Simulation summary

Task: estimate the r2SCAN+rVV10 result for wurtzite ZnO(0001), hydroxylated at 5.6 bridging OH per nm², with F substituted for 0.9 OH per nm² (in-plane supercell area: 1.08 nm2) (remark: from a provisional projection; the polar slab has an unscreened field).
Answer: mean F-Zn ICOHP (added F bonded to 3 Zn) -0.96 eV and mean F-Zn bond order ICOBI (added F bonded to 3 Zn) 0.12